Simulation summary

According to DFT-PBE, CaLuAl4Ge4 [P2/m] has an average nearest-neighbor distance at the 12-coordinate Ca site of 3.237 Å.